formula & symmetry & system & theory & longest Lu bond length in the first coordination shell [Å] & mean strain normal to the load axis [%] \\
\hline
monoclinic Lu$_{2}$Br$_{5}$ & No. 11 & +3% [010] uniaxial strain & r²SCAN+D3(BJ) & 3.025 & -1.071 \\
orthorhombic Lu$_{2}$SSe$_{2}$ & No. 71 & +2% [001] uniaxial strain & r2SCAN & 2.794 & -0.288 \\